Calculated properties

Compound; Case; Functional; Remark; Harmonic wavenumber [1/cm]
hydroxylated α-cristobalite SiO₂(101) (single silanols, 4.9 OH/nm²); "band of the Mo-O stretch of OH bonded to Mo (mixed with the motion of the slab's own bonds; one mode per cell) at the reacting site after the step O-MoCl3(OH)* + H2O → O-MoCl2(OH)2* + HCl (earlier: MoCl5 binds at O-H and loses Cl as HCl, then H2O replaces the grafted group's Cl with OH, releasing HCl), computational cell 1.6 nm² in area"; rev-vdW-DF2; "such values missed their lab check in r2SCAN+rVV10; the product may have lower forms; less sure, as it couples to atoms that were held"; 661